Computed values

MoO(HCl)(NH)Cl adsorbed on Mo/N-terminated β-Mo2N(001) by optB88-vdW//rev-vdW-DF2 (remark: the same calculation in rev-vdW-DF2 missed its lab check; some starts fell apart, so it may be short-lived) => energy of formation from Mo(s), HCl(g), NH3(g), H2O(g) and H2(g) -3.63 eV
monoclinic hafnia (#14), niobium replacing hafnium, charge -1, spin 1, about C1 symmetry, nucleus: Nb with 7 O at 2.11 to 2.28 Å, part of the defect and with the most spin by PBEsol on HSE06 geometries (remark: transition-metal guests' couplings missed their lab check; the orbital term is left out, and may be large) => b(⁹³Nb) in A∥ = a + 2b 25.0 MHz
clean Mo(110) surface after uptake of 4.8 F atoms/nm², 0.84 nm² cell by r2SCAN+rVV10 => q_Mo from Bader analysis before modification, averaged over surface Mo that will bond to 1 added F -0.07 e, final-state mean Bader charge of surface molybdenum bonded to 1 added F 0.17 e, mean interatomic distance, prior to modification, along the Mo–Mo back bonds that stay intact, for surface Mo binding 1 added F 2.695 Å, mean d(Mo–Mo) of intact back bonds, post-modification, surface Mo with 1 added F 2.705 Å
amorphous SiO2 with 4.1 OH per nm², band of the bend of OH bonded to Si (mixed with the Si-O stretch of OH bonded to Si; the 3rd highest in wavenumber of 3 such; 2 modes per cell) at the reacting site before the step O-H* + SiH3(NiPr2) → O-SiH3* + HNiPr2, 1.5 nm² cell by rev-vdW-DF2 (remark: not checked against measurements; one small patch, and a learned potential made the glass; less sure, as it couples to atoms that were held) => IR intensity per cell with the field normal to the surface 90 km/mol
reaction Co(acac)2(g) + 2 SiH3N(CH3)2(g) → CoSi2(s) + 2 CH3NCH2(g) + 3 C2H2(g) + 4 CO(g) + 8 H2(g), acac: acetylacetonate by rev-vdW-DF2 (remark: this method missed its lab check, putting depositions too far uphill) => electronic energy change of the reaction, ΔE 14.31 eV, Gibbs free energy of reaction at 200 °C and 1 bar partial pressure of each gas 3.14 eV, Gibbs free energy of reaction at 300 °C and 1 bar partial pressure of each gas 1.20 eV, Gibbs free energy of reaction at 400 °C and 1 bar partial pressure of each gas -0.75 eV
the aqueous cleavage of the Si-H bond of Si-H at a corner of a ten-atom cage cut from silicon and capped with H, as on a (111) face (a cluster model of silicon) by OH⁻, 3 further explicit waters, etchant at 1 mol/L, associative path by PBE0-D3(BJ)/SMD//B3LYP-D4 (remark: this method missed its lab check) => free energy of activation ΔG_act (25 °C, max. rise from reactants or any prior minimum) 93.0 kJ/mol, log₁₀(k_TST/s⁻¹) per bond (25 °C, [etchant] = 1 M) -3.5
wurtzite Al0.83Sc0.17N with Gd on 8.33% of the cation sites, stress-free, one quasi-random Al36Sc8Gd4N48 cell by DFT (LDA) (remark: the same calculation in r2SCAN+rVV10 missed its lab check) => k_t^2 16.5 %
the Σ17 (223)[1-10] symmetric tilt grain boundary in L12 Al3Sc by DFT-PBEsol (remark: not checked against measurements) => W_sep (work of separation) 2.27 J/m2
wurtzite ZnO (P63mc), Mo on Zn's site, charge +4, no free-carrier scattering, 1e20 defects/cm³, averaged over directions by HSE06 (partly with r2SCAN force constants) + T-matrix and Boltzmann transport (remark: the same calculation in r2SCAN missed its lab check on dopants that give free carriers; the defect's scattering is probably a little low; the change in the bonds probably reaches beyond the atoms calculated; rough, as an atom is too loosely held to be harmonic) => suppression of the phonon thermal conductivity at 300 K 65 %, 300 K thermal resistivity rise due to defects 35 m K/kW
bare Si(100), with buckled dimers (p(2×2)), surface Si atom (bonded to 3 Si, and to Cl of the adsorbate; 0.4 Å below the adsorbate-free surface's top heavy atom; one of 2 alike) beside intact adsorbed GaCl3, coverage 0.85 per nm² by HSE06 ΔSCF on r2SCAN+rVV10 geometries (remark: its lab check passed, but had no case like this; partly dissociated, with a bond stretched by over 18%; at best metastable, as a reacted form is lower) => Si 2p3/2 binding energy (referenced to the vacuum level of the adsorbate-free surface, calibrated to one measured line) 105.03 eV, Si 2p3/2 BE shift from the substrate signal 0.73 eV
amorphous Al2O3 with 7.2 OH per nm², reaction CH3S* + H* → MeSH at a full inhibitor layer of methanethiol (bound by MeSH + OH* → CH3S* + H2O; 4.5 per nm²), 1.11 nm² cell by optB88-vdW//r2SCAN+rVV10 (remark: r2SCAN+rVV10 missed its lab check on layers' densities and losses; one patch of a glass that a learned potential made; the slab has a lower form) => energy of reaction to the adsorbed products 0.80 eV, reaction energy to the separated products 1.95 eV, desorption energy of the gaseous by-product 1.15 eV
P replacing one S atom in an isolated Janus WSSe monolayer of 2H type by rev-vdW-DF2 (remark: not checked against measurements) => formation energy when neutral (from black P and α-S) 1.95 eV
low-density non-crystalline InGaZnO4 (mass density 5.24 g/cm³), O atom (bonded to 2 Ga and 1 Zn; 3.30 Å from the defect) at interstitial H (charge -1; as a hydroxyl; nearest metals In at 2.6 Å, Zn at 2.6 Å, Ga at 3.0 Å, Ga at 3.0 Å and Ga at 3.1 Å) by DFT-r2SCAN (remark: not checked against measurements; a learned potential made the glass; metals trap two of the electrons, and in HSE06 such forms are almost never as stable as charge +1; without the cell's charged background, about 0.2 eV higher per unit of positive charge; with the core hole its sign may differ) => ΔE_B(O 1s, initial state) with respect to the pristine-film O average -0.51 eV, O 1s binding energy shift in the initial-state approximation, relative to the same atom without the defect 0.10 eV
I–Re pair (neutral atoms, isolated), lowest electronic state found, relative to the separate atoms by scalar-relativistic MP2 (remark: not checked against measurements) => interaction energy ΔE_int at 0.5 Å 4244.9 eV, interaction energy ΔE_int at 0.6 Å 2346.4 eV, interaction energy ΔE_int at 0.7 Å 1353.1 eV, interaction energy ΔE_int at 0.8 Å 805.0 eV, interaction energy ΔE_int at 0.9 Å 500.3 eV, interaction energy ΔE_int at 1 Å 320.8 eV
CO on Ru(0001) with 3.9 preadsorbed N atoms per nm², 1.02 nm² cell by rev-vdW-DF2 (remark: this method missed its lab check on clean surfaces; the search may have missed a lower arrangement of the layer) => chemisorption or physisorption energy (negative if bound) -1.88 eV, ΔE_ads relative to the clean surface (positive = weaker adsorption) 0.14 eV
aqueous Ga(OH)2(H2O)-OGa(OH)2(H2O) + HF2⁻ reaction (Ga–O cleavage, Ga2O3 cluster model), 3 further explicit waters, etchant at 1 mol/L, a path on which the metal first binds the new group by PBE0-D3(BJ)/SMD//B3LYP-D4 (remark: this method missed its lab check; in ωB97M-V/SMD it lies below a neighboring minimum, so is no barrier from that side; includes the metal's uptake of water; the metal may hold too few waters; forms with a further bridge, which can be much lower, were left out) => free energy of TS1 (Ga–F formation with H transfer) relative to the isolated reactants at 25 °C 8.5 kJ/mol, G(TS2) − G(separated reactants) for the Ga–F bond-forming and H-transfer step at 25 °C -9.5 kJ/mol, ΔG‡ for Ga-O bond cleavage via TS3 measured from the separated reactants at 25 °C -14.3 kJ/mol
diamond-cubic germanium, Ar_i diffusion, path: the lowest for long-range travel, charge 0 by DFT-HSE06 (remark: the same calculation in r2SCAN missed its lab check) => pressure derivative of the migration barrier, dE_m/dP 3.0 Å³, slope of migration energy vs. tensile biaxial strain in the (001) plane -17 meV/%, min. dE_m/dε over orientations (uniaxial stress ∥ [110], tensile ε > 0) -75 meV/%, upper limit over orientations of the slope of hopping barrier versus tensile strain, uniaxial loading along [110] 58 meV/%
(11-20) facet of α-AlF3, ligand transfer F* + Al(CH3)3 → CH3* + AlF(CH3)2, which hands CH3 to a top Al atom (originally bonded to 5 F), 1.39 nm² cell by RPBE//r2SCAN+rVV10 (remark: r2SCAN+rVV10 missed its lab check on barriers; a higher saddle may lie on the way) => ΔE‡ relative to the adsorbed state 0.13 eV, TS energy relative to separated reactants -0.53 eV, activation energy of the reverse reaction, measured from the adsorbed products 0.40 eV, maximum energy climb along the path through desorption, from any state to a later one 0.71 eV
H atom elimination from GeH2(PH3) upon gas-phase electron capture to leave the GeH(PH3)⁻ anion by PBE0-D3(BJ)//ωB97X-D3(BJ) (remark: not checked against measurements; a ground state's spin is unsure) => thermodynamic energy threshold E_thr at 0 K 2.23 eV
amorphous In2O3 with one O atom replaced by N, at an O site originally bonded to In at 2.12 Å, In at 2.15 Å, In at 2.17 Å, In at 2.47 Å by DD-PBE0 (remark: a learned potential made the glass; not checked against measurements, and a related check on crystals missed; a single hole may be bound too weakly; one site in one model; includes a lasting rearrangement of the glass) => (+/0) defect level below the bottom of the conduction band 0.12 eV, (+/0) defect level above the top of the valence band 2.54 eV
polar orthorhombic ZrO2 whose cation sites are 6.25% Y and 6.25% Gd, with 3.12% of the O sites vacant to compensate, stress-free, one quasi-random Zr28Y2Gd2O62 cell, single domain, axis 1 the long one and 3 along the polarization as counted from fluorite by DFT-HSE06 (remark: not checked against measurements; a more distorted form of the stress-free polar phase is lower) => stiffness matrix element C44 72 GPa, stiffness matrix element C55 62 GPa, stiffness matrix element C66 96 GPa
Al7BN8 (#8), indium replacing aluminum, an ordered alloy, on the 4b site with 4 N neighbours at a mean 1.90 Å, with the pure elements as reservoirs by DFT-HSE06 (remark: not checked against measurements) => energy of formation for net charge -2 with the electron chemical potential at the VBM 13.12 eV
gaseous InMe(AsH3), name: (arsine)(methyl)indium by ωB97M-V without VV10//ωB97X-D3(BJ) => permanent electric dipole moment 1.29 D
oxygen-vacancy–fluorine complex near the interface of an amorphous SiO2 film on amorphous InGaZnO4, 3.3 Å into the amorphous InGaZnO4 from interface 1 by DFT-r2SCAN (remark: one site in one model; shallow levels aren't counted) => stable defect charge from VBM to CBM of amorphous InGaZnO4 1 e